Computed values

C (Fd-3m), Zn on C's site, charge -1, spin 1/2, about C3v symmetry, nucleus: C with 4 C at 1.49 to 1.56 Å, 1.49 Å from the atom with the most spin, mean of 3 alike by r2SCAN on HSE06 geometries (remark: in a test radical the isotropic part was over 25% off the all-electron value) -> isotropic ¹³C hyperfine coupling a -15.2 MHz, axial ¹³C hyperfine coupling b (A∥ = a + 2b) 1.56 MHz
β-SiC, gallium on the silicon site, 3C polytype, charge 0, spin 1/2, about C3v symmetry, nucleus: C with 3 Si at 1.85 to 1.87 Å and 1 Ga at 1.98 Å, 3.29 Å from the atom with the most spin, mean of 3 alike by PBEsol on HSE06 geometries -> isotropic ¹³C hyperfine coupling a 1.62 MHz, axial ¹³C hyperfine coupling b (A∥ = a + 2b) 4.13 MHz, net spin on the atom (in its Voronoi cell) 0.038 electrons